diamond cubic Si (Fd-3m), interstitial Fe next to interstitial H, charge 0, spin 3/2, about Cs symmetry, nucleus: Si with 4 Si at 2.36 to 2.39 Å and 1 Fe at 2.88 Å, 2.88 Å from the atom with the most spin, mean of 2 alike by HSE06 => N↑ − N↓ in the atom's Voronoi cell -0.002 electrons, atomic s spin population ρs (PAW sphere) 0.003 electrons, l = 1 component of the spin population in the atom's PAW sphere -0.001 electrons, d-orbital spin population in the atom's PAW sphere 0.002 electrons